Computed values

PBEsol on r2SCAN geometries predicts that vacancy-assisted Ta migration in trimolybdenum silicide [Pm-3n] (substitutional on the Mo site, paired with V_Mo) (remark: not checked against measurements; an upper bound; activation energies built on it missed their lab check) has an Em along [100] of 3.39 eV, an upper-bound activation energy for migration in three dimensions of 3.64 eV and a highest saddle-point energy for solute jumps, relative to the most stable solute–vacancy pair of 0.89 eV.